Computed values

Q: What does DFT (LDA) give for CrTi2 (No. 63)?
A: The density of states within about 0.2 eV of the Fermi level is 1.254 states/eV per atom.

Task: estimate the hybrid DFT (HSE06) result for MoZrN (No. 129) (remark: without LO-TO splitting).
Answer: highest zone-center phonon 565 cm⁻¹